Simulation summary

| compound | method | shortest bond from adsorbate Ti to surface Si [Å] | shortest bond from adsorbate Ti to surface Ti [Å] | shortest bond from adsorbate N to surface Si [Å] | Ti-N bond length within the adsorbate [Å] | C-N bond length within the adsorbate [Å] | longest Ti-C bond length within the adsorbate [Å] |
|---|---|---|---|---|---|---|---|
| Ti(N(CH3)2)Cp adsorbed on Si-terminated C54-TiSi2(111) | rev-vdW-DF2 | 2.59 | 3.02 | 1.90 | 2.25 | 1.48 | 2.40 |